WS2 (space group R3m) | HSE06+D3 | net magnetization: 0.00 μB/atom
Li6Al (space group R-3m) | r2SCAN meta-GGA | mass density: 0.88 g cm⁻³ | energy relative to competing phases: 22 meV/atom | cohesive energy of the solid: 1.92 eV atom⁻¹ | N(EF): 0.43 per eV per atom